First-principles data

| Compound | Space group | Functional | Result |
|---|---|---|---|
| Tc3Ni | P63/mmc, No. 194 | r2SCAN | density 11.11 g/cm³; energy above competing phases -63 meV/atom; cohesive energy 5.97 eV/atom; states at Fermi level 0.51 per eV per atom |
| BaYAgSe3 | Cmcm, No. 63 | r2SCAN+rVV10 | density 5.92 g/cm³; energy above competing phases -22 meV/atom; cohesive energy 4.79 eV/atom |